Computed values

Compound & Symmetry & System & Method & Remark & Pair binding energy (negative = bound) [eV] \\
\hline
In$_8$O$_{11}$N & P1 & dopants close together & r2SCAN & doubtful: the cells may differ in a second way, such as a distortion that only some of them made, so their differences needn't come from the stated change & 0.103 \\
Si4O7N & P1 & close pair & PBE+D3(BJ) & doubtful: it includes the strain energy of another functional's geometry & 0.000 \\
Mg$_9$Te$_8$S & Cm & middle pair & PBEsol & - & -0.100 \\
CoRu7Ge4Si4 & P1 & close pair & PBE+rVV10L & doubtful: it includes the strain energy of another functional's geometry & -0.098 \\
TiY$_7$N$_8$ & Fmm2 & dopants close together & AM05 & doubtful: it includes the strain energy of another functional's geometry & 0.098 \\
Hg9Zn9P2S16 & Cm & middle pair & r²SCAN+SOC & doubtful: it includes the strain energy of another functional's geometry & -0.245 \\
Al$_9$Sc$_9$S$_2$N$_{16}$ & Cm & middle pair & LAK & doubtful: it includes the strain energy of another functional's geometry & -1.647 \\
Hf4S5ClSe2 & P3m1 & middle pair & PBE+D3(BJ) & - & 0.001 \\
Ca6Cu3Al19Sn2 & Cmm2 & middle pair & MACE-MPA-0 (machine-learned potential) & - & -0.047 \\
Y$_6$O$_8$Cl & P$\bar{1}$ & middle pair & optB88-vdW & doubtful: it includes the strain energy of another functional's geometry & -1.001 \\
FeGa$_7$Se$_8$ & Cm & middle pair & optB88-vdW & doubtful: it includes the strain energy of another functional's geometry & 0.013 \\
Al$_9$AuPd$_5$ & P31m & middle pair & MS2 & doubtful: it includes the strain energy of another functional's geometry & 0.071 \\
In$_2$Sc$_4$Y$_2$CN$_7$ & Cm & dopants close together & SevenNet-0 (machine-learned potential) & - & -0.105 \\
Zr$_4$Hf$_3$ON$_6$ & P$\bar{1}$ & dopants close together & PBEsol & doubtful: it includes the strain energy of another functional's geometry & 0.159 \\
Pt$_2$Sn$_2$S$_2$SbSe$_5$ & P3m1 & middle pair & optB86b-vdW & doubtful: it includes the strain energy of another functional's geometry & 0.905 \\
Sb$_2$Se$_{25}$ & C2 & distant dopant pair & PBE+D3(BJ) & doubtful: it includes the strain energy of another functional's geometry & -0.093 \\
Nb$_8$As$_5$P$_2$Se & P1 & distant dopant pair & PET-OMat-S+D3(BJ) (machine-learned potential) & - & 0.080 \\
CdPd5Au3In3Sn3 & P31m & far pair & MACE-MPA-0 (machine-learned potential) & doubtful: the cell, or its vacuum, may be too small for this result & 0.081 \\
Zn$_{15}$P$_2$S$_{13}$ & Cm & middle pair & PBE & doubtful & -0.068 \\
Zn$_4$Cd$_4$Mg$_2$TeS$_9$ & R3m & distant dopant pair & PBE & doubtful: the cells may differ in a second way, such as a distortion that only some of them made, so their differences needn't come from the stated change & -0.470 \\
InGe$_{14}$Si$_3$ & P3 & distant dopant pair & PBEsol & doubtful: the cell, or its vacuum, may be too small for this result & 0.118 \\
Ga$_{12}$SbTe$_8$Se$_3$ & P31m & middle pair & r²SCAN+D3(BJ) & doubtful & 0.050 \\
Pt$_7$Ni & P4/mmm & distant dopant pair & PBEsol & doubtful & -0.147 \\
Al$_7$MgP$_8$ & P$\bar{4}$m2 & distant dopant pair & SevenNet-l3i5 (machine-learned potential) & - & 0.309 \\